First-principles data

crystal  space group  theory  result
copper indium molybdenum oxide CuInMo2O8  C2/c, monoclinic  r2SCAN  principal component of the electric field gradient at the copper site -1.10 ×10²¹ V/m²; electric field gradient asymmetry η at the copper nucleus 0.06; magnitude of C_Q(Cu) 5.86 MHz; highest zero-field quadrupole resonance frequency of the Cu nuclei 2.93 MHz; principal component of the electric field gradient at the indium site 4.96 ×10²¹ V/m²; electric field gradient asymmetry η at the indium nucleus 0.64
NaReO2F4  P-421m  r²SCAN+rVV10  principal component of the electric field gradient at the sodium site 0.48 ×10²¹ V/m²; electric field gradient asymmetry η at the sodium nucleus 0.11; magnitude of C_Q(Na) 1.22 MHz; highest zero-field quadrupole resonance frequency of the Na nuclei 0.609 MHz; principal component of the electric field gradient at the rhenium site 22.9 ×10²¹ V/m²; electric field gradient asymmetry η at the rhenium nucleus 0.89
Ca2C2At  C2/c, monoclinic  r2SCAN  principal component of the electric field gradient at the calcium site -2.88 ×10²¹ V/m²; electric field gradient asymmetry η at the calcium nucleus 0.29; magnitude of C_Q(Ca) 2.84 MHz; highest zero-field quadrupole resonance frequency of the Ca nuclei 0.603 MHz; principal component of the electric field gradient at the carbon site -5.92 ×10²¹ V/m²; electric field gradient asymmetry η at the carbon nucleus 0.18
Mg-Ga-Sn compound MgGaSn  P-1, triclinic  r2SCAN  principal component of the electric field gradient at the magnesium site 0.81 ×10²¹ V/m²; electric field gradient asymmetry η at the magnesium nucleus 0.98; magnitude of C_Q(Mg) 3.91 MHz; highest zero-field quadrupole resonance frequency of the Mg nuclei 1.04 MHz; principal component of the electric field gradient at the gallium site 2.91 ×10²¹ V/m²; electric field gradient asymmetry η at the gallium nucleus 0.67